r2SCAN+SOC run on MgTi4InN2 [P-6m2] finished: near-Fermi-level density of states (DOS, window half-width ≈ 0.4 eV) = 0.536 states/eV per atom
PET-OMat-S (machine-learned potential) run on Fe3Ga [Pm-3n], Co substituting for Fe, 1 in 24 finished: ΔE_sub = -0.05 eV
r²SCAN run on Rh8Al5Ga3 [P1] finished: ΔEf = -0.86 eV/atom
HSE run on ZnRb2GeSe4 [I-42m], P(Se), 1 in every 16 substituted finished: cell parameter a = 8.352 angstrom, lattice parameter c = 6.659 angstrom, average distance from the dopant site to its 2 nearest neighbors = 2.370 angstrom, ΔV/V (per-atom volumes) = -0.131 %
r2SCAN+SOC run on Al2GaAs2Sb [P1], Cd(Ga) (next to 3 As and 1 Sb), 1 in every 4 substituted finished: theoretical largest energy gap near the Fermi level = 0.614 eV, theoretical gap between the highest occupied and lowest unoccupied levels = 0.000 eV
HSE run on Ti2CN [P-1], Si(C) (site 1 of 2), 1 in every 6 substituted finished: ΔE_sub = 4.58 eV
r²SCAN run on (010)-oriented RhAsP surface [P2_1/c], 11.8 Å thin film finished: conduction band minimum below the vacuum level = 5.00 eV
HSE03 run on CaNi8 [I4/mmm], neutral Ni vacancy (next to 1 Ca and 11 Ni), 27-atom cell finished: total magnetic moment per cell = 17.24 μ_B, largest local spin magnetic moment μ_spin = 0.966 μ_B
HSE run on (10-10)-oriented AlCu2IrSc4 surface [R-3m], 6.6 Å thin film finished: theoretical band gap = 0.00 eV
GGA-PBEsol run on In4AuPd15 [P4/mmm] finished: near-Fermi-level density of states (DOS, window half-width ≈ 0.4 eV) = 0.817 states/eV per atom
HSE run on BeZnSe2 [Pmn21], (010) surface, 7.6 Å film finished: theoretical band gap = 3.57 eV
GGA-PBEsol run on (010)-oriented Ca2SrTe3 surface [Immm], 16.1 Å thin film finished: conduction band minimum below the vacuum level = 2.99 eV